DFT results

Co on Ga's site in wurtzite GaN (space group P63mc) (charge 0, spin 2, about Cs symmetry, nucleus: N with 3 Ga at 1.94 to 1.95 Å and 1 Co at 1.96 Å, 1.96 Å from the atom with the most spin, mean of 3 alike) was studied in HSE, where its principal ¹⁴N hyperfine value (smallest in size) equals 5.13 MHz, its principal ¹⁴N hyperfine value (middle in size) equals 6.03 MHz, its principal ¹⁴N hyperfine value (largest in size) equals 10.3 MHz and its core-polarization part of the isotropic ¹⁴N hyperfine coupling equals -2.29 MHz. Within HSE, a nitrogen-on-aluminum antisite in wurtzite aluminum nitride (space group P6₃mc) (charge +1, spin 1/2, about Cs symmetry, nucleus: N with 1 N at 1.45 Å and 3 Al at 1.98 to 2.09 Å, 1.45 Å from the atom with the most spin, mean of 2 alike) is found to have a principal ¹⁴N hyperfine value (smallest in size) of -2.42 MHz, a principal ¹⁴N hyperfine value (middle in size) of -3.19 MHz, a principal ¹⁴N hyperfine value (largest in size) of 11.1 MHz and a core-polarization part of the isotropic ¹⁴N hyperfine coupling of -3.24 MHz. A silicon-on-nitrogen antisite in β-silicon nitride (charge +2, spin 1/2, on the N site with 3 Si at a mean 1.73 Å, about C1 symmetry, nucleus: N with 3 Si at 1.68 to 1.75 Å, 3.03 Å from the atom with the most spin) was studied in HSE, where its principal ¹⁴N hyperfine value (smallest in size) equals 12.5 MHz, its principal ¹⁴N hyperfine value (middle in size) equals 12.8 MHz, its principal ¹⁴N hyperfine value (largest in size) equals 28.1 MHz and its core-polarization part of the isotropic ¹⁴N hyperfine coupling equals -4.91 MHz. Within HSE, a nitrogen vacancy neighboring hydrogen in an interstitial position in disilicon dinitride oxide (Si₂N₂O) (space group Cmc2₁) (charge +1, spin 1/2, about C1 symmetry, nucleus: N with 3 Si at 1.69 to 1.74 Å, 1.69 Å from the atom with the most spin) (remark: this charge is never the stable one) is found to have a principal ¹⁴N hyperfine value (smallest in size) of 10.7 MHz, a principal ¹⁴N hyperfine value (middle in size) of 10.8 MHz, a principal ¹⁴N hyperfine value (largest in size) of 24.5 MHz and a core-polarization part of the isotropic ¹⁴N hyperfine coupling of -4.29 MHz. A substitutional nitrogen impurity at the carbon site neighboring hydrogen in an interstitial position in 4H-silicon carbide (4H polytype, charge +1, spin 1/2, on the quasi-cubic site of C, about Cs symmetry, nucleus: N with 4 Si at 1.89 to 1.92 Å, part of the defect, 2.3 Å from the atom with the most spin) was studied in HSE (remark: this charge is never the stable one), where its principal ¹⁴N hyperfine value (smallest in size) equals 6.18 MHz, its principal ¹⁴N hyperfine value (middle in size) equals 6.20 MHz, its principal ¹⁴N hyperfine value (largest in size) equals 9.96 MHz and its core-polarization part of the isotropic ¹⁴N hyperfine coupling equals -0.84 MHz. Within HSE, a substitutional nitrogen impurity at the oxygen site in β-gallium oxide (space group C2/m) (charge 0, spin 1/2, on the O site with 3 Ga at a mean 1.87 Å, about Cs symmetry, nucleus: N with 3 Ga at 1.88 to 1.96 Å, part of the defect and with the most spin) is found to have a principal ¹⁴N hyperfine value (smallest in size) of -7.65 MHz, a principal ¹⁴N hyperfine value (middle in size) of -7.74 MHz, a principal ¹⁴N hyperfine value (largest in size) of 116 MHz and a core-polarization part of the isotropic ¹⁴N hyperfine coupling of -41.9 MHz. Within HSE, N on O's site in HfZrO4 (space group Pc) (polar orthorhombic phase, Hf and Zr in alternate (001) planes, charge +2, spin 1/2, on the O site with 2 Hf and 1 Zr at a mean 2.11 Å, about C1 symmetry, nucleus: N with 1 O at 1.38 Å, 1 Hf at 2.10 Å and 1 Zr at 2.22 Å, part of the defect and with the most spin) is found to have a principal ¹⁴N hyperfine value (smallest in size) of -8.91 MHz, a principal ¹⁴N hyperfine value (middle in size) of -11.2 MHz, a principal ¹⁴N hyperfine value (largest in size) of 107 MHz and a core-polarization part of the isotropic ¹⁴N hyperfine coupling of -39.1 MHz. Within HSE, interstitial H in h-BN (space group P63/mmc) (at the measured lattice, charge 0, spin 1/2, about C3v symmetry, nucleus: N with 3 B at 1.45 Å, 3.26 Å from the atom with the most spin, mean of 3 alike) (remark: this charge is never the stable one) is found to have a principal ¹⁴N hyperfine value (smallest in size) of -0.05 MHz, a principal ¹⁴N hyperfine value (middle in size) of -0.32 MHz, a principal ¹⁴N hyperfine value (largest in size) of 1.74 MHz and a core-polarization part of the isotropic ¹⁴N hyperfine coupling of -0.69 MHz.